Calculations on Be3La2As2P2 [Amm2] with PET-MAD-S 1.6 (machine-learned potential) (remark: doubtful: the cell and its end members may not have kept one structure) yield an energy relative to the composition-weighted average of Be3La2P4 and Be3La2As4 in their P-6m2 forms of -3.989 meV per atom.